| Formula | Theory | Remark | Rate constant k_hop(25 °C) per path, easiest direction [s⁻¹] | Rate constant k_hop(100 °C) per path, easiest direction [s⁻¹] | Rate constant k_hop(250 °C) per path, easiest direction [s⁻¹] | Rate constant k_hop(400 °C) per path, easiest direction [s⁻¹] |
|---|---|---|---|---|---|---|
| single Au adatom on 1L-MoSe2 | transition-state theory on HSE06//r²SCAN+rVV10 with r²SCAN+rVV10's prefactor | the same calculation in r2SCAN+rVV10 missed its lab check on barriers; only a scale, as the barrier is under 3 kT | 1.2e+11 | 1.4e+11 | 1.6e+11 | 1.7e+11 |
| a single Au adatom on monolayer MoS2 under 1.5% of biaxial tension | transition-state theory on PBEsol | the same calculation in r2SCAN+rVV10 missed its lab check on barriers; the prefactor is assumed, and may be tenfold off; only a scale, as the barrier is under 3 kT | 1.7e+12 | 2.7e+12 | 5.1e+12 | 7.8e+12 |
| a single B adatom on W(211) | transition-state theory on RPBE with PBEsol's prefactor | the same calculation in r2SCAN+rVV10 missed its lab check on barriers | 0.00096 | 1.7 | 8200 | 920000 |
| a single Ti adatom on Mo(110) under 1.5% of biaxial compression | transition-state theory on RPBE with r²SCAN+rVV10's prefactor | not checked against measurements | 1e+07 | 1.3e+08 | 2.4e+09 | 1.2e+10 |